Crystal, Space group, Case, Functional, Remark, Isotropic ¹⁷⁷Hf hyperfine coupling a [MHz], Axial ¹⁷⁷Hf hyperfine coupling b (A∥ = a + 2b) [MHz]
monoclinic HfO₂, P2₁/c, "N–H defect pair (N_O–Hᵢ), charge -1, spin 1/2, on the O site with 3 Hf at a mean 2.08 Å, about C1 symmetry, nucleus: Hf with 7 O at 2.05 to 2.26 Å, 5.71 Å from the atom with the most spin", HSE06, "hardly checked against measurements for such a metal; this charge is never the stable one; the orbital term is left out, and may be large; the isotropic part lacks core polarization", 17.1, -0.43